Computed values

* clean (110) surface of RuAl, surface Ru atom (bonded to H, 6 Al and 4 Ru, and to C of the adsorbate; 0.1 Å above the adsorbate-free surface's top heavy atom; one of 2 alike) beside reacted GaEt3 (split into C2H5Ga (on Al and Ru) and 2 × C2H5 (on Ru)), adsorbate coverage of 1.00 per nm²: r2SCAN ΔSCF on r2SCAN+rVV10 geometries (remark: its lab check passed, but had no case like this; other products may be lower) ΔBE(Ru 3d5/2) vs. the substrate peak 0.07 eV, Ru 3d5/2 XPS shift due to initial-state effects, measured from the substrate's own peak 0.09 eV, final-state relaxation term in BE(Ru 3d5/2) − BE(substrate Ru 3d5/2) -0.02 eV